DFT results

Crystal; Space group; System; Theory; Remark; Surface energy γ [J m-2]; experiment
KNiS2; C2/c, No. 15; (001) facet, 5.1 Å thick; MACE-MPA-0 (machine-learned potential); -; 0.30; -
InAlN2; P3m1, No. 156; (11-20) facet, 6.7 Å thick; revPBE+D3(BJ); doubtful: it includes the strain energy of another functional's geometry; 1.76; -
TaMo4; R-3m, No. 166; (0001) facet, 9.1 Å thick; DFT-PBEsol; -; 3.21; -
In2Al3P5; Imm2, No. 44; (100) facet, 4.0 Å thick; MACE-MPA-0 (machine-learned potential); -; 0.61; -
MoP2; Cmc2_1, No. 36; (010) facet, 11.1 Å thick; DFT-PBE; doubtful: it includes the strain energy of another functional's geometry; 1.31; -
CdZn2O3; Imm2, No. 44; (010) facet, 15.0 Å thick; DFT-PBEsol; -; 0.97; -
ScAlN2; C2/m, No. 12; (100) facet, 13.1 Å thick; MACE-MPA-0 (machine-learned potential); -; 1.08; -
GaAl2Sb3; Imm2, No. 44; (010) facet, 19.6 Å thick; LAK; doubtful: it includes the strain energy of another functional's geometry; 0.69; -
NiSi2; Fm-3m; (111) surface, 9.4 Å film; DFT-PBEsol; -; 1.21; -
ZrTiO4; C2/m, No. 12; (110) facet, 7.3 Å thick; DFT-PBEsol; -; 0.63; -
fcc Zr; -; (001) facet, 4.5 Å thick; WC; doubtful: it includes the strain energy of another functional's geometry; 1.42; Zr (α (hcp), P63/mmc): mean surface energy = 1.9 J/m²
HfZrTiN3; Imm2, No. 44; (010) facet, 6.7 Å thick; DFT-r2SCAN; doubtful: it includes the strain energy of another functional's geometry; 1.52; -
delafossite LaCuO2; R-3m; (11-20) surface, 5.8 Å film; DFT-PBE; -; 0.74; -
Na2Te; Fm-3m; (110) surface, 15.5 Å film; revPBE+D3(BJ); doubtful: it includes the strain energy of another functional's geometry; 0.47; -
BiSb; P2_1/m, No. 11; (010) facet, 4.5 Å thick; DFT-PBE; -; 0.23; -
TlGaSeTe; P4/mbm, No. 127; (100) facet, 4.2 Å thick; DFT-PBE; -; 0.16; -
PdTeSe; P3m1, No. 156; (11-20) facet, 7.9 Å thick; SevenNet-l3i5 (machine-learned potential); -; 0.44; -
silver subfluoride (Ag2F); P-3m1; (11-20) surface, 4.4 Å film; DFT-PBEsol; -; 0.86; -
ZnSnO3; C2/m; (001) surface, 17.6 Å film; PBE+U; doubtful: it includes the strain energy of another functional's geometry; 0.66; -
Zr2AlN MAX phase; -; (10-10) facet, 14.0 Å thick; AM05; doubtful: it includes the strain energy of another functional's geometry; 2.49; -
Sr2FeO3Cl; P4/nmm, No. 129; (100) facet, 9.7 Å thick; MACE-MPA-0 (machine-learned potential); not the ground state; 0.79; -
Zr2N2O; Pnma, No. 62; (001) facet, 16.8 Å thick; DFT-PBEsol; -; 2.15; -
Cd2Al5; I4/mmm, No. 139; (100) facet, 7.4 Å thick; PET-OMat-S (machine-learned potential); -; 0.64; -
tetragonal BaFe2As2; -; (101) facet, 7.6 Å thick; DFT-PBE; doubtful; 1.07; -